Relaxed structures from a DFT study of Fe on In's site at the In core of the 30° Shockley partial in InP (F-43m)

They can include metastable forms and reference structures, such as a clean host or a free molecule. Learned potentials proposed many of the starting structures, and made any amorphous part.

The defect in the dipole's cell (FeIn287P288, net moment 5 μB), relaxed in r2SCAN:
576
Lattice="22.3452 -20.4671 0.9988 21.172 20.4671 -0.9253 0 0 16.707" pbc="T T T"
P 13.005 9.796 -0.407
In 27.554 7.208 -0.256
P 27.516 9.766 -0.257
In 15.434 10.635 -0.276
In 29.909 10.638 -0.342
P 15.466 13.196 -0.251
P 17.896 6.39 -0.228
P 25.145 6.371 -0.196
In 20.316 7.227 -0.193
P 20.285 9.783 -0.207
In 22.7 10.627 -0.203
P 22.7 13.184 -0.163
In 17.89 14.044 -0.173
In 25.107 14.031 -0.199
In 25.224 3.814 -0.135
P 17.964 16.602 -0.079
P 25.131 16.588 -0.115
In 20.387 17.469 -0.057
In 15.862 0.444 0.033
In 22.95 0.413 0.022
P 13.524 -0.479 0.139
In 28.029 -2.927 0.233
In 13.55 -3.036 0.293
P 30.53 -7.222 0.391
P 32.97 -3.723 0.372
In 11.177 -6.571 0.484
In 32.945 -6.305 0.485
P 11.228 -4.054 0.494
P 8.738 -7.287 0.62
In 6.347 -3.009 0.739
In 35.412 -2.923 0.846
P 6.394 -0.444 0.873
In 4.059 0.468 0.994
P 42.958 -0.439 1.099
In 40.562 0.425 1.165
P 4.408 3.003 1.246
P 35.593 -0.387 1.265
In 6.86 3.835 1.305
P 6.923 6.392 1.42
In 35.926 3.889 1.513
P 9.977 -0.639 1.632
P 35.968 6.438 1.556
In 9.36 7.21 1.616
P 11.893 2.923 1.717
P 33.522 3.129 1.692
In 31.144 7.276 1.695
P 31.131 9.823 1.728
In 11.794 10.68 1.663
In 14.304 3.829 1.843
In 28.851 3.781 1.847
P 14.244 6.387 1.763
P 28.771 6.352 1.815
P 16.653 9.789 1.823
In 26.315 10.619 1.838
P 31.167 -0.415 1.852
P 21.526 6.376 1.903
In 16.67 7.231 1.851
In 23.939 7.22 1.892
P 23.905 9.777 1.882
In 19.075 10.633 1.88
P 19.091 13.192 1.919
P 26.307 13.177 1.875
In 21.507 14.044 1.935
In 26.613 0.409 2.038
P 19.186 2.977 1.953
P 26.437 2.963 1.951
In 21.6 3.821 1.967
P 21.566 16.602 2.028
In 23.977 17.466 2
P 24.201 -0.437 2.098
In 12.246 0.411 2.142
In 19.352 0.427 2.132
In 21.937 -16.618 2.249
P 16.95 -0.426 2.184
P 19.531 -17.482 2.296
P 22.007 -14.059 2.334
In 24.423 -13.207 2.34
In 22 -6.388 2.337
P 21.936 -3.833 2.261
In 17.104 -2.98 2.298
In 24.351 -2.987 2.266
In 33.445 0.651 2.272
In 17.199 -13.192 2.395
P 17.203 -10.637 2.425
P 24.448 -10.647 2.371
In 19.611 -9.791 2.374
In 26.868 -9.799 2.415
P 19.587 -7.235 2.357
P 26.862 -7.239 2.384
In 14.753 -6.406 2.447
P 14.71 -3.848 2.408
P 29.239 -3.825 2.355
In 31.645 -2.901 2.385
In 29.284 -6.383 2.458
In 9.964 -3.104 2.477
P 31.728 -10.681 2.56
In 12.374 -9.825 2.564
P 12.357 -7.274 2.608
P 34.161 -7.211 2.598
In 7.534 -6.44 2.717
In 36.597 -6.394 2.825
P 7.561 -3.887 2.776
In 7.825 0.429 2.803
P 36.655 -3.835 2.915
In 39.102 -3.006 3.015
P 2.972 -0.44 3.101
P 39.352 -0.455 3.231
In 0.582 0.435 3.161
In 36.96 0.384 3.329
P 8.136 2.93 3.377
P 37.099 2.963 3.565
In 10.594 3.728 3.745
P 10.585 6.312 3.727
In 34.773 7.267 3.662
In 32.371 3.988 3.801
P 32.344 6.515 3.793
In 13.001 7.219 3.834
P 13.005 9.793 3.772
In 29.927 10.648 3.83
In 27.566 7.214 3.905
P 27.529 9.775 3.913
In 15.431 10.641 3.902
P 15.453 13.205 3.927
P 15.527 2.973 3.97
P 30.033 2.964 3.958
In 17.956 3.819 4.026
In 25.227 3.816 4.031
P 17.889 6.376 3.951
P 25.156 6.373 3.975
In 20.31 7.222 3.986
P 20.287 9.781 3.969
In 22.702 10.631 3.974
P 22.715 13.191 4.013
In 17.879 14.044 4.009
In 25.126 14.047 3.978
In 30.11 0.387 4.065
P 22.821 2.969 4.061
P 17.941 16.602 4.111
P 25.191 16.61 4.06
In 20.362 17.464 4.125
P 27.725 -0.456 4.189
P 20.594 -0.435 4.203
In 15.664 0.427 4.235
In 22.993 0.418 4.179
P 23.13 -17.474 4.336
In 25.551 -16.611 4.341
In 20.725 -2.987 4.344
In 18.318 -16.627 4.393
P 25.629 -14.054 4.433
In 20.796 -13.208 4.428
P 23.209 -7.242 4.434
In 18.38 -6.393 4.448
P 18.322 -3.838 4.379
P 25.565 -3.846 4.377
In 27.984 -2.994 4.417
P 13.224 -0.435 4.368
P 18.388 -14.064 4.471
In 28.054 -13.206 4.5
P 20.813 -10.648 4.461
P 28.092 -10.644 4.515
In 16.002 -9.799 4.525
In 23.227 -9.8 4.456
P 15.977 -7.247 4.518
In 25.628 -6.401 4.461
P 32.982 -3.714 4.533
In 13.477 -2.987 4.475
P 13.603 -10.656 4.621
In 30.519 -9.791 4.628
P 30.533 -7.218 4.566
In 11.115 -6.364 4.67
In 32.949 -6.301 4.653
P 11.059 -3.771 4.688
P 8.734 -7.264 4.795
In 6.435 -3.001 4.907
In 35.448 -2.967 5.013
P 6.738 -0.44 4.997
In 4.291 0.427 5.137
In 33.548 0.638 5.112
P 42.871 -0.442 5.289
In 40.479 0.429 5.366
P 4.445 2.982 5.412
P 35.807 -0.46 5.456
In 6.884 3.818 5.462
P 6.933 6.381 5.583
In 35.947 3.891 5.67
P 35.975 6.44 5.738
P 33.56 3.089 5.849
In 9.364 7.21 5.785
In 11.793 10.683 5.838
P 11.843 2.889 5.925
P 14.23 6.365 5.946
In 31.142 7.29 5.903
P 31.13 9.834 5.912
In 14.276 3.799 6.033
In 28.816 3.823 6.029
P 28.76 6.383 5.999
In 16.659 7.219 6.026
P 16.648 9.781 5.997
In 26.316 10.61 6.011
P 19.195 2.975 6.126
P 26.419 2.967 6.13
In 21.608 3.819 6.142
P 21.53 6.374 6.077
In 23.944 7.216 6.064
P 23.905 9.772 6.057
In 19.072 10.627 6.055
P 19.093 13.187 6.091
P 26.302 13.166 6.056
In 21.509 14.043 6.106
P 31.436 -0.394 6.163
P 21.572 16.602 6.192
In 23.983 17.475 6.158
P 16.974 -0.435 6.28
P 24.15 -0.447 6.301
In 19.372 0.425 6.265
In 26.54 0.414 6.268
In 21.92 -16.617 6.429
P 21.926 -3.84 6.448
P 19.509 -17.481 6.474
P 21.999 -14.058 6.512
In 24.413 -13.2 6.519
P 24.445 -10.643 6.547
P 19.581 -7.237 6.542
In 21.994 -6.394 6.52
P 14.712 -3.857 6.534
P 29.255 -3.819 6.53
In 17.105 -2.987 6.454
In 24.339 -2.997 6.451
In 17.205 -13.191 6.573
P 17.202 -10.637 6.61
In 19.61 -9.793 6.556
In 26.868 -9.798 6.596
P 26.864 -7.238 6.561
In 14.759 -6.412 6.604
In 29.288 -6.38 6.636
In 31.676 -2.913 6.568
In 12.107 0.404 6.564
P 31.728 -10.682 6.734
In 12.376 -9.827 6.702
P 12.361 -7.278 6.697
P 34.156 -7.208 6.774
In 7.529 -6.456 6.904
In 9.928 -3.104 6.917
In 36.591 -6.395 7.015
P 7.529 -3.908 6.997
P 36.639 -3.836 7.123
In 39.08 -2.991 7.204
P 3 -0.428 7.189
In 7.683 0.447 7.231
In 0.602 0.435 7.277
P 39.285 -0.437 7.454
In 36.889 0.459 7.591
P 8.092 2.967 7.58
P 9.934 -0.629 7.742
P 37.092 3.01 7.758
In 34.761 7.277 7.839
In 10.562 3.748 7.941
P 10.575 6.327 7.906
P 13.002 9.8 7.949
In 32.366 3.883 7.953
P 32.356 6.441 7.96
In 12.996 7.226 8.011
In 29.911 10.638 8.012
P 15.559 2.978 8.143
P 29.997 2.993 8.13
P 17.898 6.389 8.126
In 27.552 7.212 8.097
P 20.287 9.781 8.146
P 27.516 9.769 8.096
In 15.433 10.637 8.077
In 22.702 10.625 8.15
P 15.462 13.199 8.103
In 30.168 0.446 8.216
P 22.815 2.965 8.245
In 17.974 3.836 8.198
In 25.222 3.814 8.219
P 25.145 6.37 8.157
In 20.319 7.225 8.161
P 22.701 13.182 8.19
In 17.888 14.045 8.181
In 25.108 14.028 8.154
P 25.132 16.585 8.239
P 27.777 -0.44 8.344
P 17.96 16.604 8.275
In 20.384 17.47 8.297
P 20.539 -0.433 8.394
In 15.866 0.444 8.388
In 22.945 0.412 8.379
P 23.137 -17.476 8.501
In 25.559 -16.615 8.499
In 20.704 -2.985 8.523
P 13.527 -0.478 8.493
In 18.325 -16.619 8.58
P 25.631 -14.058 8.599
In 20.798 -13.206 8.609
P 20.818 -10.648 8.639
In 23.231 -9.799 8.635
P 23.214 -7.242 8.612
In 18.364 -6.39 8.628
In 25.633 -6.396 8.637
P 18.296 -3.832 8.559
P 25.575 -3.841 8.552
In 13.551 -3.035 8.647
In 27.994 -2.984 8.589
P 18.391 -14.059 8.652
In 28.06 -13.221 8.667
P 28.091 -10.656 8.69
In 15.985 -9.796 8.704
P 15.956 -7.239 8.699
P 30.527 -7.227 8.745
P 32.968 -3.736 8.725
P 13.575 -10.632 8.799
In 30.517 -9.8 8.804
In 11.179 -6.57 8.838
In 32.945 -6.316 8.838
P 11.229 -4.053 8.848
P 8.739 -7.287 8.973
In 6.348 -3.009 9.092
In 35.41 -2.925 9.203
P 6.394 -0.444 9.226
In 4.059 0.468 9.347
P 42.948 -0.438 9.451
In 40.55 0.424 9.516
P 35.602 -0.392 9.633
P 4.408 3.003 9.599
In 6.859 3.835 9.659
P 6.922 6.392 9.775
In 35.923 3.885 9.873
P 35.968 6.436 9.911
P 9.978 -0.639 9.985
In 9.36 7.211 9.97
In 11.792 10.686 10.021
P 11.894 2.924 10.071
P 33.521 3.118 10.053
P 14.244 6.388 10.116
In 31.15 7.277 10.054
P 31.133 9.825 10.083
In 14.304 3.83 10.197
In 28.829 3.82 10.247
P 28.766 6.38 10.18
In 16.671 7.231 10.203
In 23.942 7.219 10.248
P 16.653 9.79 10.176
P 23.906 9.776 10.236
In 19.075 10.634 10.232
In 26.317 10.616 10.195
P 26.308 13.175 10.229
P 19.189 2.976 10.308
P 26.43 2.966 10.312
In 21.605 3.819 10.326
P 21.529 6.375 10.258
P 19.091 13.192 10.271
In 21.507 14.043 10.287
P 31.239 -0.45 10.358
In 26.581 0.413 10.432
P 21.565 16.602 10.38
In 23.977 17.466 10.352
P 16.955 -0.425 10.54
P 24.18 -0.443 10.466
In 12.247 0.412 10.495
In 19.359 0.427 10.492
P 19.525 -17.483 10.649
In 21.933 -16.62 10.602
P 21.93 -3.837 10.616
In 24.344 -2.993 10.625
P 22.004 -14.062 10.688
In 24.42 -13.211 10.694
P 24.444 -10.652 10.725
In 19.61 -9.794 10.729
P 19.584 -7.237 10.711
P 26.855 -7.248 10.738
In 21.996 -6.392 10.693
P 29.229 -3.84 10.71
In 17.106 -2.979 10.653
In 33.488 0.65 10.697
In 17.199 -13.194 10.751
P 17.202 -10.639 10.779
In 26.865 -9.807 10.77
In 14.754 -6.405 10.801
In 29.276 -6.395 10.814
P 14.711 -3.847 10.762
In 9.964 -3.105 10.831
In 31.646 -2.946 10.753
P 31.727 -10.681 10.915
In 12.376 -9.822 10.92
P 12.359 -7.271 10.962
P 34.155 -7.203 10.961
In 7.535 -6.44 11.07
P 7.561 -3.888 11.13
In 36.594 -6.394 11.181
In 7.825 0.43 11.156
P 36.652 -3.835 11.274
In 39.099 -3.006 11.371
P 2.971 -0.44 11.453
In 0.58 0.435 11.511
P 39.354 -0.456 11.591
In 36.963 0.381 11.703
P 8.136 2.93 11.73
P 37.098 2.962 11.925
In 34.774 7.267 12.018
In 10.594 3.728 12.098
P 10.585 6.313 12.081
P 13.004 9.794 12.126
In 32.377 3.985 12.167
P 32.346 6.513 12.15
In 13.001 7.22 12.187
In 29.928 10.649 12.184
P 15.528 2.973 12.322
P 30.035 2.971 12.327
P 17.889 6.376 12.304
P 25.156 6.374 12.334
In 20.31 7.222 12.339
In 27.566 7.217 12.279
P 20.287 9.781 12.322
P 27.529 9.777 12.275
In 15.431 10.641 12.255
In 22.702 10.631 12.327
P 15.454 13.204 12.281
In 25.126 14.047 12.331
P 22.826 2.969 12.422
In 17.956 3.819 12.38
In 25.231 3.817 12.399
P 22.716 13.191 12.365
In 17.88 14.043 12.362
P 25.191 16.61 12.413
In 30.122 0.397 12.513
P 17.942 16.601 12.464
In 20.363 17.464 12.478
P 27.735 -0.451 12.559
P 20.601 -0.434 12.567
In 15.664 0.427 12.589
In 23.002 0.419 12.558
P 23.13 -17.474 12.688
In 18.317 -16.627 12.748
In 25.55 -16.611 12.694
P 18.323 -3.838 12.734
P 25.566 -3.845 12.732
In 20.726 -2.986 12.702
P 13.224 -0.435 12.722
P 18.388 -14.064 12.826
P 25.629 -14.054 12.787
In 20.796 -13.208 12.783
P 20.813 -10.648 12.816
In 23.227 -9.799 12.81
P 23.209 -7.242 12.789
In 18.381 -6.392 12.803
In 25.628 -6.399 12.815
In 13.477 -2.987 12.829
In 27.986 -2.992 12.775
In 28.054 -13.205 12.854
P 28.092 -10.643 12.871
In 16.003 -9.799 12.879
P 15.978 -7.246 12.872
P 30.532 -7.216 12.922
P 32.974 -3.696 12.916
P 13.604 -10.656 12.975
In 30.519 -9.789 12.983
In 11.115 -6.363 13.024
In 32.944 -6.287 13.021
P 11.06 -3.77 13.042
P 8.734 -7.263 13.149
In 6.434 -3.001 13.26
P 6.737 -0.44 13.35
In 35.45 -2.961 13.374
In 4.291 0.427 13.488
In 33.536 0.635 13.523
P 42.878 -0.443 13.643
In 40.487 0.429 13.722
P 35.811 -0.46 13.834
P 4.446 2.982 13.765
In 6.884 3.818 13.816
P 6.934 6.381 13.937
In 35.948 3.892 14.032
P 35.976 6.441 14.094
In 9.365 7.211 14.139
P 33.563 3.097 14.22
In 11.793 10.686 14.193
P 11.842 2.888 14.278
P 14.23 6.364 14.298
In 31.14 7.288 14.259
P 16.649 9.78 14.349
P 31.129 9.833 14.267
In 14.275 3.799 14.385
In 28.843 3.797 14.429
P 21.529 6.376 14.432
P 28.766 6.364 14.364
In 16.659 7.219 14.379
In 23.942 7.218 14.421
P 23.904 9.774 14.412
In 19.072 10.627 14.408
In 26.313 10.613 14.368
P 19.094 13.186 14.443
P 26.3 13.169 14.411
P 19.193 2.976 14.48
P 26.433 2.967 14.492
In 21.607 3.821 14.498
In 21.509 14.043 14.459
P 21.573 16.602 14.545
In 23.984 17.476 14.51
P 16.973 -0.435 14.634
In 19.369 0.426 14.622
P 24.192 -0.436 14.671
P 31.396 -0.3 14.682
In 26.6 0.415 14.667
P 19.513 -17.479 14.827
In 21.922 -16.614 14.782
P 21.935 -3.833 14.804
In 17.104 -2.988 14.808
In 24.349 -2.987 14.809
P 22.001 -14.056 14.865
In 17.206 -13.189 14.928
In 24.415 -13.196 14.872
P 24.448 -10.638 14.901
In 19.613 -9.79 14.91
P 19.586 -7.234 14.897
P 26.87 -7.229 14.915
In 21.999 -6.389 14.875
P 14.712 -3.857 14.888
P 29.265 -3.805 14.883
In 31.668 -2.846 14.946
In 12.105 0.404 14.917
P 17.204 -10.635 14.965
In 26.87 -9.79 14.95
In 14.759 -6.413 14.958
In 29.293 -6.366 14.99
P 31.729 -10.681 15.089
In 12.375 -9.829 15.056
P 12.361 -7.279 15.052
P 34.157 -7.205 15.131
In 7.528 -6.455 15.258
In 9.928 -3.103 15.27
In 36.593 -6.396 15.369
P 7.529 -3.907 15.351
P 36.644 -3.839 15.478
P 3.003 -0.428 15.542
In 39.084 -2.992 15.558
In 0.606 0.436 15.63
In 7.682 0.447 15.584
P 39.304 -0.44 15.811
In 36.91 0.455 15.949
P 8.091 2.966 15.933
P 9.933 -0.629 16.095
P 37.101 3.009 16.113
In 34.748 7.263 16.192
In 10.562 3.747 16.294
In 32.326 3.855 16.309
P 10.576 6.326 16.26
P 32.342 6.422 16.314
In 12.997 7.223 16.363
P 30.011 2.807 16.486
P 15.556 2.978 16.495
Fe 30.207 0.439 16.584
P 22.815 2.967 16.598
In 17.971 3.838 16.55
P 20.543 -0.431 16.746
P 27.966 -0.364 16.707
P 23.139 -17.475 16.854
In 18.331 -16.616 16.934
In 25.561 -16.613 16.852
P 18.297 -3.833 16.912
P 25.606 -3.81 16.905
In 20.706 -2.984 16.877
P 18.395 -14.056 17.006
P 25.633 -14.056 16.952
In 20.802 -13.2 16.963
In 28.061 -13.218 17.02
P 28.093 -10.653 17.044
P 20.824 -10.641 16.993
In 23.238 -9.787 16.989
P 23.229 -7.227 16.965
In 18.363 -6.39 16.981
In 25.649 -6.372 16.99
In 15.98 -9.8 17.057
P 15.955 -7.242 17.053
P 13.57 -10.642 17.152
In 30.518 -9.795 17.157
